Cr4Mo3WN8 (P-3m1, trigonal) | DFT-PBE (remark: doubtful) | E_form: -0.40 eV per atom
SnGeSiN4 (P2_1/m, monoclinic), (010) surface, d_slab = 4.7 Å | DFT-PBE (remark: doubtful: it includes the strain energy of another functional's geometry) | surface energy σ: 1.82 J/m2
L12 ScIn3 | revPBE (remark: doubtful: it includes the strain energy of another functional's geometry) | E_form: -0.27 eV per atom
SiGe3N4O2 (P1, triclinic) | MACE-MPA-0 (machine-learned potential) | E_form: -0.91 eV per atom